1. OsAl (Pm-3m, #221), isolated 3.03 nm thick (111) slab, 35 atomic planes thick, aluminum outermost on each side: PBEsol on rescaled r2SCAN geometries (remark: not checked against measurements) E − E_bulk per atom (0 K, μ of excess atoms set to that of metallic Al) 0.126 eV/atom, excess energy per unit nominal surface area at 0 K with metallic aluminum as the reference for surplus atoms 2.27 J/m^2